The etch step (*Si)2(*SiH)SiH + H2(g) → (*Si)2SiH2 + *SiH2 (H2 breaking the Si-Si dimer bond) on Si(100)-(2×1), with one H on each dimer atom (1.18 nm² cell) was studied in RPBE//r²SCAN+rVV10 (remark: r2SCAN+rVV10 missed its lab check on barriers), where its forward activation barrier starting from the adsorbed reactant equals 2.59 eV, its transition-state energy vs. reactants at infinite separation equals 2.63 eV, its reverse activation energy equals 2.54 eV and its Ea,overall (largest rise from any state to a later one) equals 2.63 eV.

The etch step (*O)3SiH + HF(g) → (*O)2SiHF + *OH (HF breaking the Si-O back bond) on α-cristobalite SiO2(101) with 4.9 Si-H per nm² (1.63 nm² cell) was studied in HSE06-D3(BJ)//r²SCAN+rVV10 (remark: r2SCAN+rVV10 missed its lab check on barriers), where its E(TS) − E(adsorbed reactants) equals 1.19 eV, its relative TS energy (separated reactants = 0) equals 0.92 eV and its reverse activation energy equals 0.78 eV.

The etch step (*N)2(*NH)SiF + HF(g) → (*N)2SiF2···*NH2 (HF adding across the Si-N back bond (to *NH)) on β-Si3N4(0001) with surface group densities of 6.0 nm⁻² for OH and 6.0 nm⁻² for NH (simulation box with 1.50 nm² in-plane area) was studied in rev-vdW-DF2//r²SCAN+rVV10 (remark: r2SCAN+rVV10 missed its lab check on barriers; the surface is metastable, as it has a lower form), where its E(TS) − E(adsorbed reactants) equals 1.07 eV, its relative TS energy (separated reactants = 0) equals 0.69 eV and its reverse activation energy equals 0.38 eV.

The reaction SiMe3(NMe2) → SiMe3* + NMe2* (dissociative adsorption) on clean α-Al2O3(0001) surface (slab model with a 1.37 nm² lateral cell) was studied in HSE06-D3(BJ)//r²SCAN+rVV10 (remark: r2SCAN+rVV10 missed its lab check on barriers), where its surface reaction barrier from the adsorbed reactant, E_act equals 1.79 eV, its saddle-point energy relative to the separated reactants equals -0.75 eV and its reverse activation energy equals 0.76 eV.

The reaction PH3 → PH2* + H* on amorphous HfO2 film surface with an areal OH density of 6.7/nm² (1.19 nm² of surface per supercell) was studied in rev-vdW-DF2//r²SCAN+rVV10 (remark: r2SCAN+rVV10 missed its lab check on barriers; a lower path may exist; one patch of a glass that a learned potential made; other bonds change too), where its ETS − EIS, with the adsorbed state as initial state (IS) equals 1.93 eV and its ETS − E(separated reactants) equals 1.42 eV.

Within r²SCAN+rVV10, the reaction SiH2Cl* → SiH2* + Cl* (decomposition of an adsorbed fragment; the group's Cl moves to a surface Si atom that is three or more bonds from its site, and its Si atom bonds to a surface Si atom that is two bonds from its site) at the two atoms of one dimer (Si-SiH2Cl and Ge-Cl) on otherwise adsorbate-free Si(001)-(2×1) (slab model with a 2.36 nm² lateral cell) (remark: this method missed its lab check on barriers; a lower path may exist; a state with two lone dangling bonds may have a lower, spin-polarized form) is found to have a barrier height of 0.62 eV and a reverse activation energy of 1.29 eV.